Simulation summary

| Crystal | Symmetry | System | Functional | Remark | Result |
|---|---|---|---|---|---|
| isolated system of one neutral vanadium atom and one neutral bromine atom | - | lowest electronic state found, head-on collision, by centre-of-mass energy | scalar-relativistic LDA | not checked against measurements | distance of closest approach (at 1000 eV) 0.549 Å; distance of closest approach (at 3000 eV) 0.3835 Å |
| bare W(110) | - | tricarbonyl(trimethylenemethane)ruthenium adsorbed on a full inhibitor layer of acetylacetone (enol) (bound by Hacac → C5H7O2* + ½ H2; 2.7 per nm²), 1.48 nm² cell | r2SCAN+rVV10 | - | shortest distance from the molecule's H to an inhibitor's H 2.13 Å; height of the precursor's Ru above the undisturbed layer's top heavy atom 3.4 Å; net Bader charge of the adsorbed molecule -0.01 e |
| a-Si3N4 slab terminated by NH2 (4.3 nm⁻²) and NH (4.3 nm⁻²) | - | tricarbonyl(trimethylenemethane)ruthenium adsorbed on a full inhibitor layer of acetylacetone (enol) (bound by Hacac + NH2* → C5H7O2* + NH3; 3.4 per nm²), less one molecule per cell,, 1.16 nm² cell | r2SCAN+rVV10 | not checked against measurements; one patch of a glass that a learned potential made; the slab has a lower form | molecular adsorption energy (negative if bound) -0.66 eV |
| Al at the Σ3 (112)[1-10] symmetric tilt grain boundary in fcc Rh | - | substituting for Rh 0.5 Å from the boundary plane, one solute atom per 0.71 nm² | r²SCAN | this method missed its lab check | segregation energy from a substitutional site in bulk Rh (negative if bound) 0.03 eV |
| LuNiP | P6_3/mmc | r2SCAN structure | r2SCAN + Boltzmann transport with a constant mean free path | not checked against measurements | transverse orbital magnetoresistance Δρ/ρ (averaged over three axes, with field times mean free path at 100 T nm) 0.41 %; transverse orbital magnetoresistance Δρ/ρ (averaged over three axes, with field times mean free path at 1000 T nm) 12 %; longitudinal orbital magnetoresistance Δρ/ρ (averaged over three axes, with field times mean free path at 100 T nm) 0.11 %; longitudinal orbital magnetoresistance Δρ/ρ (averaged over three axes, with field times mean free path at 1000 T nm) 3.6 % |
| gaseous HfH2F2 | - | name: difluorodihydridohafnium | ωB97X-D3(BJ) | - | Hirshfeld charge on the Hf atom 0.87 e; Hirshfeld charge on each H atom -0.18 e; Hirshfeld charge on each F atom -0.26 e |
| Ni3Si | Pm-3m | (111) SISF, with a shift of 1/3[-1-12] | LDA on r2SCAN geometries | the same calculation in r2SCAN missed its lab check | fault energy 435 mJ/m² |
| amorphous indium gallium zinc oxide with an atomic ratio of In:Ga:Zn = 3:1:1 | - | Zn atom (bonded to 4 O; to 5 O without the defect; 2.58 Å from the defect) at an O vacancy holding one H (charge +1; as H on metal; the missing O was bonded to 2 In and 2 Zn; nearest metals Zn at 1.8 Å, In at 2.2 Å, Zn at 2.6 Å, In at 3.1 Å and Ga at 3.1 Å) | LAK on r2SCAN geometries | such values missed their lab check; a learned potential made the glass | quadrupole coupling C_Q of ⁶⁷Zn 11.1 MHz |
| gas-phase reaction Si(OMe)4 + H2O → Si(OH)(OMe)3 + MeOH | - | - | ωB97M(2)//PBE0-D3(BJ) | not checked against measurements | reaction enthalpy at 298 K 3.7 kJ/mol |
| displacement of 2 H2O from aqueous [Ru(H2O)6]³⁺ by one C2H6O7P2²⁻ ion to form [Ru(C2H6O7P2)(H2O)4]⁺ | - | ligand, in any protonation state: 1-hydroxyethane-1,1-diphosphonate | r2SCAN-D4/SMD//B3LYP-D4 with 12 explicit outer waters | the same calculation in ωB97M-V/SMD missed its lab check; the method's mean absolute error on like measurements is 1.9 log units | log10 of the binding constant at 25 °C 9.6 |
| α-cristobalite SiO2(101) surface with a single-silanol density of 4.9 nm⁻² | - | reaction O-SiH(NMe2)2* + OH → O-Si(NMe2)2(OH)* + H (ligand's substitution by a radical; following O-H* + SiH(NMe2)3 → O-SiH(NMe2)2* + HNMe2; the grafted Si is bonded to one O of the surface), 1.63 nm² cell | ωB97M-V//r2SCAN+rVV10 with a CCSD(T) cluster correction | not checked against measurements; a higher saddle may lie on the way; depends on whether the radical takes a hydrogen bond | transition-state energy (relative to the separated reactants) -1.47 eV; reverse barrier (from the adsorbed products) 0.16 eV; overall barrier (largest rise from any state to a later one, desorption included) 0.00 eV |
| adsorbed IrH on Ir(111) | - | - | optB88-vdW//rev-vdW-DF2 | the same calculation in rev-vdW-DF2 missed its lab check | formation energy (against Ir(s) and H2(g)) 1.21 eV |
| Sc-doped Pbcn Hf0.5Zr0.5O2 (6.25 cat.% Sc) with compensating O vacancies on 1.56% of O sites | - | clamped to the polar phase's (001) plane at -2% biaxial strain, in its own lowest orientation, one quasi-random Hf15Zr15Sc2O63 cell | HSE06 on r2SCAN+rVV10 geometries | not checked against measurements | highest filled level relative to the polar Pca21 film's (aligned at the anions) -0.41 eV; lowest empty level relative to the polar Pca21 film's (aligned at the anions) -0.09 eV |
| amorphous InGaZnO4 cooled from the melt at 3 K/ps | - | O atom (bonded to 1 In, 2 Ga and 1 Zn at 1.90 to 2.34 Å), defect-free, quenched sample 7 | r²SCAN | such values missed their lab check; a learned potential made the glass | quadrupole coupling C_Q of ¹⁷O -0.82 MHz; field-gradient asymmetry η 0.43 |
| gaseous Rh(CO)(PF3)⁺ | - | cation of: carbonyl(trifluorophosphine)rhodium | ωB97M-V//ωB97X-D3(BJ) | - | ground-state spin multiplicity 1 |
| isolated system of one neutral palladium atom and one neutral lutetium atom | - | lowest electronic state found, classical scattering by the repulsive part of the potential, by centre-of-mass energy | scalar-relativistic LDA | not checked against measurements | momentum-transfer cross section (at 100 eV) 4.74 Å²; momentum-transfer cross section (at 300 eV) 3.19 Å²; momentum-transfer cross section (at 1000 eV) 1.91 Å²; momentum-transfer cross section (at 3000 eV) 1.08 Å² |
| gaseous Ir(NO)⁻ | - | doublet, anion of: nitrosyliridium | ωB97X-D3(BJ) | - | zero-point energy 0.167 eV |
| unpassivated clean GaN(11-20) surface | - | reaction Zn (adatom) + Ga (top layer) → Zn (top layer) + Ga (adatom) (incorporation of an adatom), 1.14 nm² cell | RPBE//r2SCAN+rVV10 | not checked against measurements | incorporation energy (negative if favourable) 0.28 eV |
| clean Au(111) | - | reaction MoO2Cl2 → MoO2Cl* + Cl* (dissociative adsorption), 1.16 nm² cell | rev-vdW-DF2//r2SCAN+rVV10 | r2SCAN+rVV10 missed its lab check on barriers; a higher saddle may lie on the way; the saddle covers only a later part of the step | activation barrier (from the adsorbed state) 0.39 eV; transition-state energy (relative to the separated reactants) -0.03 eV; reverse barrier 0.06 eV; overall barrier (largest rise from any state to a later one) 0.39 eV |
| non-crystalline In-Ga oxide of metal composition In:Ga = 3:1 | - | Ga atom (bonded to 4 O; to 5 O without the defect; 2.50 Å from the defect) at an O vacancy holding one H (charge -1; as H on metal; the missing O was bonded to 2 In and 2 Ga; nearest metals Ga at 2.0 Å, In at 2.2 Å, In at 2.4 Å, Ga at 2.5 Å and Ga at 3.3 Å) | HSE06 on r2SCAN geometries | such values missed their lab check; a learned potential made the glass; it may ionize in a larger cell; metals trap two of the electrons, and in HSE06 such forms are almost never as stable as charge +1; includes a lasting rearrangement of the glass | quadrupole coupling C_Q of ⁷¹Ga -12.7 MHz |
| gaseous HfCp(OMe)2 | - | name: (cyclopentadienyl)dimethoxohafnium | ωB97X-D3(BJ) | - | shortest Hf-C distance (center to ligand) 2.482 Å; longest Hf-C distance (center to ligand) 2.535 Å; Hf-O distance (center to ligand) 1.932 Å; smallest Cp-Hf-O angle 121 degrees; largest Cp-Hf-O angle 125 degrees; O-Hf-O angle 114 degrees |
| wurtzite ZnO | - | pair made of Al substituting for Zn and N substituting for O, charge 0, atom: N with 1 Al at 1.81 Å and 3 Zn at 1.94 to 1.95 Å, part of the defect | HSE06 ΔSCF on r2SCAN geometries | such values missed their lab check | core-level N 1s binding-energy shift (relative to N on O's site at charge -1) 0.79 eV |
| adsorbed CCHCC on Cu(111) | - | - | r2SCAN+rVV10//rev-vdW-DF2 | the same calculation in rev-vdW-DF2 missed its lab check | formation energy (against CH4(g) and H2(g)) 8.31 eV |
| outward diffusion of C at the Si-terminated Mo3Si(110) surface | - | 1.5 C atoms/nm², from its most stable site up to 2.15 Å deep to that on the surface | rev-vdW-DF2 + harmonic transition-state theory | not checked against measurements | log10 of the rate constant in s⁻¹ (200 °C) 7.1; log10 of the rate constant in s⁻¹ (300 °C) 8.2; log10 of the rate constant in s⁻¹ (400 °C) 8.9 |